Computed values

FeIrSi (space group Pnma, No. 62) / DFT (r2SCAN) / mean Bader basin volume (Fe): 9.9 Å³ / mean Bader basin volume (Ir): 18.6 Å³ / mean Bader basin volume (Si): 9.6 Å³
AgIrS2 (space group P2/c) / r²SCAN shifted to the HSE06 gap / refractive index at long wavelengths: 3.22 / electronic permittivity: 10.4 / refractive index at 589 nm: 3.97 / birefringence at long wavelengths: 0.123 / birefringence at 589 nm: 0.333 / onset of direct absorption at 1 per μm: 1.79 eV
K₅CuO₂Se (space group P4/mmm, No. 123) / r²SCAN+rVV10 / electrons per atom (filled shells, Se 4p): 5.3 / band centre from the valence band top (filled shells, Se 4p): -1.51 eV
Eu2B5O9Cl (space group Pnn2) / DFT (r2SCAN) / electrons per atom (filled shells, O 2p): 4.5 / band centre from the valence band top (filled shells, O 2p): -7.22 eV / electrons per atom (filled shells, Cl 3p): 5.4 / band centre from the valence band top (filled shells, Cl 3p): -6.13 eV
Pt₂Zn₃Sn₂ (space group P6₃/mmc, No. 194) / DFT (r2SCAN) / width of hyperbolic range: 0.00 eV / mean interband ε2 from 800 to 2500 nm: 28
AgInZrS4 (space group Imma) / DFT (r2SCAN) / shear modulus: 21.4 GPa / Young's modulus: 58.5 GPa / Poisson ratio: 0.36 / density: 4.62 g/cm³ / hydrostatic bulk modulus: 71.7 GPa / universal anisotropy index: 1.3
AgPtBr2F4 (space group C2/m) / DFT (r2SCAN) / mean Bader basin volume (Ag): 18.4 Å³ / mean Bader basin volume (Pt): 13.4 Å³ / mean Bader basin volume (Br): 26.9 Å³ / mean Bader basin volume (F): 14.3 Å³
KMgMnCl6 (space group C2/c) / hybrid DFT (HSE06) / sizes of the largest moments within atomic spheres (Mn): 3.75 μB